{"formula": "Ir(111)-(2×2) with 0.25 ML of O in fcc sites", "case": "surface Ir atom (bonded to 9 Ir, and to Cl of the adsorbate; 1.2 Å below the adsorbate-free surface's top heavy atom) beside intact adsorbed AlMe2Cl, coverage 0.98 per nm²", "xc": "r²SCAN ΔSCF on r²SCAN+rVV10 geometries", "remark": "its lab check passed, but had no case like this; at best metastable, as a reacted form is lower", "core-level Ir 4f7/2 binding energy (from the Fermi level, calibrated to one measured line) [eV]": 60.46, "core-level Ir 4f7/2 binding-energy shift (relative to the substrate's own line) [eV]": -0.35, "initial-state part of the Ir 4f7/2 shift (relative to the substrate's own line) [eV]": -0.40, "final-state (screening) part of the Ir 4f7/2 shift (relative to the substrate's own line) [eV]": 0.05}